Calculated properties

[HSE06] complex of one oxygen vacancy and 2 fluorine atoms near the m-HfO2(001)/a-SiO2 interface, depth in a-SiO2 = 0.6 Å, relative to interface 1 (remark: one site in one model; a metastable level; involves a charge at which the stack's own anions bond to each other; this method missed its lab check): thermodynamic transition level ε(+2/+1) referenced to the valence band maximum of monoclinic HfO2 = 1.20 eV